DFT results

At the r2SCAN level, Sc₄AuCu₂Ga (space group R3̄m) shows a density of states within about 0.4 eV of the Fermi level of 0.657 states/eV per atom. At the r2SCAN level, a neutral missing Ba atom in BaHg₂ (space group Imma) (24-atom cell) shows a mean outward shift of the defect site's first shell of neighbours of -0.042 Å and a largest shift of a host atom of 0.171 Å. According to r2SCAN, t-zirconia (remark: doubtful: two programs disagree under PBEsol) has a shear modulus (Hill average) of 73.46 GPa, a Young's modulus (Hill average) of 195.3 GPa, a Poisson's ratio (Hill average) of 0.329, a longitudinal speed of sound in a polycrystal of 6.914 km/s, a transverse speed of sound in a polycrystal of 3.490 km/s and an elastic Debye temperature of 519.0 K. In the lab, it shows a Young's modulus of 200 GPa (TZP ceramic) and a Poisson's ratio of 0.32 (tetragonal, ceramic). In the lab, ZrO2 (monoclinic, P21/c) shows a shear modulus of 96.5 GPa. In the lab, ZrO2 (phase not stated) shows a longitudinal speed of sound of 7020 m/s (ceramic, sample density 5.70 g/cm3) and a transverse speed of sound of 3660 m/s, or 3.66 km/s (ceramic, sample density 5.70 g/cm3). According to r2SCAN, a (101) slab of Zr₂Ni₂Au (space group P4/mbm) (10.4 Å film) has a mean distance to the nearest neighbour of 2.533 Å, a distance between the film's outermost nuclei of 9.656 Å and a shortest distance between two atoms of 2.398 Å.